crystal & space group & system & functional & remark & average electron effective mass [m_e] & experiment \\
\hline
In2GaYN4 & Pm & - & rSCAN & - & 0.14 & - \\
InAlO3 & R3m & - & WC & - & 0.26 & - \\
β-tridymite SiO2 & - & under biaxial strain of +0.8% in the (10-10) plane & PBE+D3(BJ) & - & 0.59 & SiO2 (amorphous): electron mass = 0.5 m_e (film, tunnelling effective mass, thermally grown thin oxide, Fowler-Nordheim tunnelling) \\
BaCaTi2O6 & P4mm & on the lattice of BaSrTi2O6 & PBEsol+U & doubtful & 0.75 & - \\
GaAlO3 & Cm & under biaxial strain of +0.8% in the (001) plane & vdW-DF-C09 & - & 0.30 & - \\
Sr2AlTaO6 & P4/mmm & under biaxial strain of +1.5% in the (110) plane & r²SCAN & doubtful & 0.43 & - \\
Na4MoWO8 & F-43m & +2.4% uniaxial strain parallel to [110] & optB88-vdW & doubtful & 7.38 & - \\
BaSrTi2O6 & P4/mmm & +3% shear strain between [110] and [001] & GGA-PBEsol & doubtful: the result may have an error that comes from the set-up or the analysis & 0.56 & - \\